DFT results

Mo2N(001) with a hexagonal Co(0001) overlayer by r2SCAN+rVV10 -> interfacial work of separation 3.60 J m-2, shortest film–substrate distance 2.18 Å, contact potential 1.23 eV
P4/mmm CoPt(001) on Pnma SrCO3(100) by r2SCAN+rVV10 -> shortest film–substrate distance 2.08 Å, interfacial dipole shift 1.38 eV
LaRu2 on top of Ge(001) by r2SCAN with HSE06 band edges (remark: this method failed its lab check) -> φ_Bn 0.47 eV, φ_Bp 0.18 eV
Nb3Ti/a-Al2O3 gate stack by r²SCAN (remark: a learned potential made the glass) -> vacuum work function of the separated metal slab 3.732 eV, W_sep (unrelaxed) 3.377 J m-2
Pt(111) on MgGa2O4(001) (spinel structure) by r2SCAN+rVV10 (remark: this method failed a lab check: a work of adhesion's change between two substrates) -> interfacial work of separation 1.04 J m-2, work of adhesion (capped at twice the metal surface energy) 1.04 J m-2, equilibrium wetting angle θ_eq 120 deg
YH2 on top of AlGaN2(000-1) by r²SCAN -> areal energy density of the interface 0.49 J m-2
Sn(100) bonded to rock salt-structured BaO(001) by r2SCAN+rVV10 -> equilibrium interface separation d_eq 2.82 Å
In0.0625Al0.625Ga0.3125As/In0.375Ga0.625As0.9375Sb0.0625 heterostructure grown on In0.3125Ga0.6875As(001) by HSE06 + spin-orbit coupling -> barrier height for electrons going from In0.0625Al0.625Ga0.3125As to In0.375Ga0.625As0.9375Sb0.0625 -0.727 eV, barrier height for holes going from In0.0625Al0.625Ga0.3125As to In0.375Ga0.625As0.9375Sb0.0625 -0.422 eV, theoretical band gap of In0.0625Al0.625Ga0.3125As 1.797 eV, theoretical band gap of In0.375Ga0.625As0.9375Sb0.0625 0.648 eV
AlxGa1−xAs (x = 0.3125)/Al0.1875Ga0.8125As0.875P0.125 heterostructure grown on GaAs(001) by HSE06 + spin-orbit coupling -> barrier height for electrons going from Al0.3125Ga0.6875As to Al0.1875Ga0.8125As0.875P0.125 -0.050 eV, barrier height for holes going from Al0.3125Ga0.6875As to Al0.1875Ga0.8125As0.875P0.125 -0.033 eV, theoretical band gap of Al0.3125Ga0.6875As 1.718 eV, theoretical band gap of Al0.1875Ga0.8125As0.875P0.125 1.635 eV
gallium nitride (F-43m, no. 216) by dielectric-dependent hybrid r2SCAN -> electronic band gap calculated with SOC 3.50 eV; vs lab value: band gap 3.3 eV (zincblende, 0 K)
AgCd2GaS4(100) with a SiC2N4(100) overlayer by r2SCAN+rVV10 -> interfacial work of separation 1.23 J m-2, shortest film–substrate distance 1.89 Å, interfacial dipole shift 1.43 eV
ZrNi3 on GaAs(001) by r2SCAN with HSE06 band edges (remark: this method failed its lab check) -> φ_Bn 0.55 eV, φ_Bp 0.67 eV
SrAgP(10-12)/Cs2S(001) heterojunction by r2SCAN+rVV10 with HSE06 band edges -> barrier height for holes going from SrAgP to Cs2S 2.29 eV, barrier height for electrons going from Cs2S to SrAgP 0.01 eV
Li3TaO4(001)/SrGa4O7(100) heterojunction by r2SCAN+rVV10 with HSE06 band edges -> barrier height for holes going from Li3TaO4 to SrGa4O7 -0.54 eV, barrier height for electrons going from SrGa4O7 to Li3TaO4 1.24 eV
P63/mmc MoTe2(0001) on Pnma LaYO3(110) by r2SCAN+rVV10 with HSE06 band edges -> barrier height for holes going from MoTe2 to LaYO3 0.99 eV, barrier height for electrons going from LaYO3 to MoTe2 -4.15 eV
Be3Mo/a-Al2O3 gate stack by r2SCAN with HSE06 band edges (remark: a learned potential made the glass; doubtful) -> φ_Bp 4.555 eV